Simulation summary

bilayer with Ca(OH)₂ on top of BiBrTe; r2SCAN+rVV10 with HSE06 band edges; barrier height for electrons going from BiBrTe to Ca(OH)₂ 3.45 eV